a shorted capacitor of wurtzite Zn0.67Mg0.33O (0001) between Ir-ended IrAl(001) electrodes, 8 cation planes thick, ordered alloy with zigzag chains of the rarer cation, CsCl-type IrAl strained to fit the film, abrupt single-domain model, at the interface that the polarization points away from by r2SCAN+rVV10 (remark: not checked against measurements; the electrode is strained by up to 6.2%) -> 2D density of Mg(film)···Ir(electrode) close contacts 7.3 per nm², shortest Mg(film)–Ir(electrode) distance 2.92 Å, interatomic distance averaged over Mg(film)···Ir(electrode) contacts 3.09 Å